When gaseous SnMe3(NC4H8) (name: trimethyl(pyrrolidino)tin) is calculated with B2GP-PLYP-D3(BJ)//ωB97X-D3(BJ) (remark: not checked against measurements), the vertical ionization energy is 7.56 eV and the adiabatic ionization energy is 6.76 eV.

We ran r2SCAN on sulfur at the coincidence-site-lattice interface between copper (111) and tantalum-terminated rock-salt TaN(111) (one solute atom per 0.72 nm², matched at 13:9 surface cells, rotated by 13.9°, TaN strained by -2.3% and -2.3%) (remark: this method missed its lab check; an idealized interface, with no sites tried inside the TaN; the partner has distorted; the conductor would break within itself first) and found that its Rice-Wang change in the work of separation per solute atom (negative if embrittling) (solute on the TaN fracture surface) is -3.62 eV and its change in the work of separation per area (solute on the TaN fracture surface) is -0.81 J/m².

We ran LAK + defect scattering theory on Ir on a lattice site in Mo (molybdenum) in No. 229 and found that its residual resistivity in the dilute limit is 4.88 μΩ cm per at.%.

We ran r²SCAN on r²SCAN+rVV10 geometries on a free-standing (101) film of 5 cation layers cut from polar orthorhombic (Pca21) Hf0.5Zr0.5O2 (polar axis c, Hf and Zr in alternate planes, bare) (remark: not checked against measurements) and found that its energy of the crystal that it was cut from relative to the bulk monoclinic (P21/c) phase is 54.6 meV per cation.